- Ru (P63/mmc), in biaxial tension in (10-10), equal strains in the plane, free along its normal: DFT-r2SCAN (remark: past the first instability in r2SCAN) average biaxial true stress at 15% equibiaxial strain 42.6 GPa, average biaxial true stress at 16% equibiaxial strain 40.4 GPa
- clean (111) surface of copper, bis(cyclopentadienyl)cobalt adsorbed, 0.88 nm² supercell: r²SCAN+rVV10 μ_cell(after adsorption) − μ_cell(before adsorption), positive for the positive end outward 0.98 e Å, work-function shift on adsorption -2.00 eV, vibrational zero-point term in the adsorption energy 0.04 eV, molar entropy of adsorption (harmonic) at 250 °C and 1 bar -173 J/(mol K)
- low-density non-crystalline InGaZnO4 (mass density 5.24 g/cm³), O atom (neighbours Zn at 1.90 Å (which has 4 O), In at 2.06 Å (5 O), In at 2.11 Å (4 O); 2.69 Å from the defect) at an O vacancy holding one H (charge 0; as H on metal; the missing O was bonded to 1 In, 1 Ga and 1 Zn; nearest metals Ga at 1.7 Å, Zn at 1.9 Å, Zn at 2.9 Å, In at 3.1 Å and In at 3.6 Å): LAK on r²SCAN geometries (remark: not checked against measurements; a learned potential made the glass; it may ionize in a larger cell) isotropic component of the ¹⁷O hyperfine tensor -94.0 MHz, ¹⁷O hyperfine principal value (smallest in magnitude) -85.0 MHz, ¹⁷O hyperfine principal value (intermediate in magnitude) -85.0 MHz, ¹⁷O hyperfine tensor eigenvalue of greatest magnitude -112 MHz
- formation of [Ga(C2H4N4)(OH)(H2O)4]²⁺ from [Ga(H2O)6]³⁺ and C2H3N4⁻ in aqueous solution with release of H2O, ligand, in any protonation state: 3-amino-1,2,4-triazole: ωB97M-V/SMD//B3LYP-D4 with no outer waters (remark: this method missed its lab check; the method's mean absolute error on like measurements is 8.1 log units) log₁₀ K_bind (25 °C) 24.0, standard Gibbs free energy of reaction at 25 °C -137.3 kJ mol⁻¹
- reaction [Pb(H2O)6]²⁺ + Cl⁻ ⇌ [PbCl(H2O)3]⁺ + 3 H2O in aqueous solution: ωB97M-V/SMD//B3LYP-D4 with 12 explicit outer waters (remark: this method missed its lab check; the method's mean absolute error on like measurements is 1.8 log units) log₁₀ K_bind (25 °C) 2.3, standard Gibbs free energy of reaction at 25 °C -12.9 kJ mol⁻¹
- gas-phase protolysis Ru(EtCp)(dmpd) + HCl → Ru(dmpd)Cl + EtCpH, EtCpH: 1-ethylcyclopentadiene, dmpd: 2,4-dimethylpentadienyl: ωB97X-D3(BJ) newly formed H–C bond distance in product 2 1.11 Å, Mayer bond order between the newly bonded H and C atoms in the second product 0.92
- H interstitial in 2:1:2 (In:Ga:Zn) amorphous In-Ga-Zn oxide, N = 161 atoms, sample 3: HISS (remark: a learned potential made the glass; not checked against measurements) charge transition level ε(+1/-1) below the CBM using the lowest-energy site of each charge state (-1 state restricted to the hydride) -0.69 eV, depth of the thermodynamic transition level ε(+1/-1) below the CBM, using the most stable site for each charge -0.47 eV
- ZrO2 in the polar orthorhombic Pca2_1 structure doped with Sn at 6.25% of cation sites and containing uncompensated O vacancies at 3.12% of O sites, 0 GPa, Zr30Sn2O62 quasirandom supercell, single configuration, single domain, 1-axis on the long axis, 3-axis on the polarization vector as defined from cubic fluorite: DFT-PBEsol (remark: not checked against measurements) C44 74 GPa, C55 75 GPa, C66 99 GPa